[r2SCAN+rVV10] free-standing graphene sheet with one Ne atom on it and a V6 pore (one missing hexagon) whose 6 edge atoms are replaced by N: ZPE correction to the energy of the transition state for passing through, relative to the free gas = 0.018 eV
[r2SCAN+rVV10] system of one Ne atom and a single unsupported 1H-MoSe2 sheet without defects: ZPE correction to the energy of the transition state for passing through, relative to the free gas = 0.053 eV
[r2SCAN+rVV10] system of one He atom and a single unsupported 1H-WS2 sheet without defects: ZPE correction to the energy of the transition state for passing through, relative to the free gas = 0.114 eV
[r2SCAN+rVV10] one NH3 molecule on free-standing monolayer h-BN with a triangular nine-atom hole (six B and three N) whose 9 rim atoms each carry one H: ZPE correction to the energy of the transition state for passing through, relative to the free gas = 0.054 eV
[r2SCAN+rVV10] one He atom on free-standing monolayer 1H-MoS2 with two S vacancies, one in each face and as close as they can be (remark: bonds of the sheet break open): ZPE correction to the energy of the transition state for passing through, relative to the free gas = 0.101 eV
[r2SCAN+rVV10] one Ne atom on free-standing monolayer h-BN with a ten-atom hole (two fused rings) whose 8 rim atoms each carry one H, the relaxed defect's two sides differ, and one is called the upper: ZPE correction to the energy of the transition state for passing through, relative to the free gas = 0.019 eV
[r2SCAN+rVV10] Cl2/graphene (one molecule, free-standing sheet, one C6 ring missing, 6 rim C replaced by N): ZPE correction to the energy of the transition state for passing through, relative to the free gas = 0.035 eV
[r2SCAN+rVV10] one Ne atom on free-standing monolayer 1H-MoS2 with one S vacancy in the upper face: ZPE correction to the energy of the transition state for passing through, relative to the free gas = 0.062 eV
[r2SCAN+rVV10] one CO2 molecule on free-standing pristine hexagonal bilayer SiO2: ZPE correction to the energy of the transition state for passing through, relative to the free gas = 0.045 eV
[r2SCAN+rVV10] one N2 molecule on free-standing monolayer 1H-MoS2 with one Mo vacancy (remark: the gas bonds to the opening on its way, and may stay there): ZPE correction to the energy of the transition state for passing through, relative to the free gas = 0.072 eV
[r2SCAN+rVV10] one He atom on free-standing graphene with a 21.8° tilt boundary of pentagons and heptagons: ZPE correction to the energy of the transition state for passing through, relative to the free gas = 0.185 eV